Calculated properties

| Compound | Symmetry | Method | Result |
|---|---|---|---|
| Bi₃La₄Te | I4/mmm, #139 | r2SCAN+rVV10 | bulk elastic modulus 56 GPa |
| Pr5Si4 | P41212 | r2SCAN meta-GGA | enthalpy of formation -0.75 eV/atom |
| Zn₃MnSc₂ | P6₃/mmc, #194 | r2SCAN meta-GGA | fractional change in magnetic moment per fractional change in volume 0.65; B 86.1 GPa |
| CuNi₃Sr₂Si₂ | P3m1, #156 | r2SCAN meta-GGA | plasma frequency ωp 5.20 eV; root mean square (RMS) electron velocity on the Fermi surface 6.60 ×10⁵ m/s; ρλ 12.6 ×10⁻¹⁶ Ω m²; minimum unscreened plasma frequency 0.78 eV; maximum plasma frequency 6.34 eV; figure of merit ρλ along the optimal transport axis 8.49 ×10⁻¹⁶ Ω m² |